Simulation summary

[revTPSS] CsB3H3 (space group #225), neutral B vacancy, 28-atom cell: cell spin magnetic moment = 1 μ_B, largest atomic spin magnetic moment = 0.129 μ_B